Calculated properties

At the LDA level, Be2Ge2PBi2As in P1 (remark: doubtful: the gap is so narrow that the bands may be crossed or inverted) shows a theoretical VBM–CBM gap of 0.05 eV.
According to HSE06, AlSe in Pnnm has a theoretical VBM–CBM gap of 2.31 eV.